DFT results

With r2SCAN, from the optical spectrum, we obtain for Pt3Ga5Si (P3m1) a ħω_p (Drude) of 6.86 eV.

With r2SCAN, from the optical spectrum, we obtain for Ca2ZnGa3 (P6/mmm) a ħω_p (Drude) of 5.13 eV.